Calculated properties

- BaCaAl4Se4Te4 (C222): hybrid DFT (HSE06) (remark: doubtful: the cell and its end members may not have kept one structure) mixing enthalpy with respect to Cccm BaAl2Se2Te2 and Cccm CaAl2Se2Te2 2.072 meV atom⁻¹